Simulation summary

Calculations on a sheet of PdPtSTe (R3m) (2 layers) with LDA yield a DOS within ~0.2 eV of EF of 0.544 states/eV per atom. With PET-OMAD-S (machine-learned potential), we obtain for the rock salt InN(110) surface (thickness t = 11.7 Å) a surface energy σ of 1.67 J m⁻². Calculations on a cadmium substitutional on zinc in defect chalcopyrite ZnGa2S4 (substituted fraction x = 1/5) with LDA (remark: doubtful: it includes the strain energy of another functional's geometry) yield a substitutional energy of 0.50 eV. With AM05, we obtain for a neutral silicon vacancy defect (4-fold site) in ordered Ge0.5Si2.5N4 (R-3m) (28-atom supercell, referenced to the pure elements) (remark: doubtful: it includes the strain energy of another functional's geometry) a ΔEf of 10.00 eV. With PBE+D4, we obtain for Al4AsPSb2 (Pm) a cell volume per atom of 25.1 Å³/atom. With PBE, we obtain for the Ba3ZnP2S(110) surface (P4/mmm) (thickness t = 6.6 Å) a mean nearest-neighbour (NN) spacing of 2.704 Å, a film thickness t from the outermost nuclear positions of 3.352 Å and a min. internuclear distance of 2.229 Å. Calculations on the NiTeSe(11-20) surface (P3m1) (thickness t = 9.3 Å) with PBEsol yield a DOS within ~0.2 eV of EF of 0.514 states/eV per atom. With PBE0@PBE, we obtain for a neutral phosphorus antisite on the gallium site (site 2 of 5) in Ga5AlP6 (P3m1) (periodic cell with 36 atoms) a computed energy gap between occupied and unoccupied states of 1.136 eV. Calculations on a fluorine substitutional on oxygen in MgO (Fm-3m) (doped with 6.25% fluorine) with PBEsol (remark: doubtful) yield a net spin magnetization integrated over the cell of 0.334 Bohr magnetons and a maximum atom-resolved spin moment of 0.006 Bohr magnetons. With HSE06, we obtain for GaAl5P6 (Cm) a computed largest gap near EF of 2.291 eV and a computed energy gap between occupied and unoccupied states of 2.291 eV. With PBEsol, we obtain for the (11-20) surface of Ru2RhCo2 (R3m) (7.8 Å film) (remark: doubtful) a net magnetization of 0.58 μ_B/atom. With PBE+D3(BJ), we obtain for an ultrathin sheet of MoTe4Br (P-1) (1L) a computed E_gap of 1.03 eV.